{"compound": "Ba3Sn2", "space_group": "P4/mbm", "system": "(110) face", "method": "r2SCAN+rVV10", "work function [eV]": 2.33}
{"compound": "HfOsAs", "space_group": "F-43m", "system": "(110) surface", "method": "r2SCAN meta-GGA", "work function [eV]": 3.75}
{"compound": "W3B", "space_group": "Cmcm", "system": "(010) face", "method": "r2SCAN meta-GGA", "work function [eV]": 4.74}
{"compound": "Cu4Se5S", "space_group": "Pmmn", "system": "(021) surface", "method": "r2SCAN meta-GGA", "work function [eV]": 5.28}